Computed values

Formula, Case, Functional, Remark, Result
bare Mo(110), "reaction [C5H7O2]* + Mo(NtBu)2(NMe2)2 → NMe2* + [C5H7O2]Mo(NtBu)2(NMe2)* (Mo(NtBu)2(NMe2)2 = bis(tert-butylimido)bis(dimethylamido)molybdenum) at a full inhibitor layer of acetylacetone (enol) (bound by Hacac → C5H7O2* + ½ H2; 3.3 per nm²), less one molecule per cell,, 1.54 nm² cell, gas at 10 Pa", transition-state theory on optB88-vdW//r²SCAN+rVV10, "not checked against measurements; from a constrained structure, not a true saddle; the product can fall back, so it assumes a further step that takes 1 s; with estimated vibrations", "log10 of the net rate per site in s⁻¹ at 150 °C, ignoring competing reactions -21.5; log10 of the net rate per site in s⁻¹ at 250 °C, ignoring competing reactions -21.1; log10 of the net rate per site in s⁻¹ at 350 °C, ignoring competing reactions -20.9"
clean m-ZrO₂(1̄11), "F atom (bonded to 3 Zr of the surface) of reacted F2 (split into 2 × F (on Zr)), coverage 0.75 × 10¹⁴ cm⁻²", r²SCAN+rVV10, other products may be lower, length of the shortest bond from fluorine to surface zirconium 2.15 Å; max. F-Zr bond length (adsorbate-substrate) 2.45 Å; vertical distance above the highest heavy atom of the adsorbate-free surface -0.4 Å
"e + InH₂(OH) → OH + InH₂+ + 2e (dissociative ionization, gas phase)", -, CCSD(T)//ωB97X-D3(BJ), not checked against measurements, thermodynamic energy threshold E_thr at 0 K 10.67 eV
a-SiO₂ with 4.1 F/nm², "reaction HfCl4 → HfCl3* + Cl* (opening one of the surface's Si-O bonds), lateral cell area: 1.45 nm²", optB88-vdW//r²SCAN+rVV10, r2SCAN+rVV10 missed its lab check on barriers; one patch of a glass that a learned potential made; the slab has a lower form, activation energy from the adsorbed state 1.18 eV; TS energy relative to separated reactants 0.47 eV